r²SCAN+rVV10 gives cotunnite-type barium dibromide a total magnetic moment per atom of 0.00 μB per atom. r²SCAN predicts that AuHgPb in F-43m has a total magnetic moment per atom of 0.00 μB per atom. GGA-PBEsol predicts that BaGe2F in P4/nmm has a total magnetic moment per atom of 0.00 μB per atom. r²SCAN+U predicts that ZnNiO2 in R-3m has a total magnetic moment per atom of 0.00 μB per atom. GGA-PBEsol gives LaRuGe3 in I4mm a total magnetic moment per atom of 0.00 μB per atom. HSE predicts that cubic pyrochlore lead pyrotantalate has a total magnetic moment per atom of 0.00 μB per atom. r²SCAN gives Pb(BH4)2 in P-3m1 a total magnetic moment per atom of 0.00 μB per atom. r²SCAN+rVV10 gives Zr2CdTe in Fm-3m a total magnetic moment per atom of 0.00 μB per atom. DFT-LDA predicts that ZrNiAl in P-62m has a total magnetic moment per atom of 0.00 μB per atom. r²SCAN predicts that PaRhGa2 in Cmcm has a total magnetic moment per atom of 0.00 μB per atom. r²SCAN+rVV10 gives Tl3AsTe3 in P1 a total magnetic moment per atom of 0.00 μB per atom. r²SCAN+rVV10 gives KNa(CN)2 in R-3m a total magnetic moment per atom of 0.00 μB per atom. r²SCAN predicts that Nb2CoB4 in C2/m has a total magnetic moment per atom of 0.00 μB per atom. r²SCAN+rVV10 predicts that nickel sulphide in P4/nmm has a total magnetic moment per atom of 0.00 μB per atom. r²SCAN+rVV10 predicts that Li3HgBi2 in P4/mmm has a total magnetic moment per atom of 0.00 μB per atom. GGA-PBEsol predicts that La2Cu in C2/m has a total magnetic moment per atom of 0.00 μB per atom.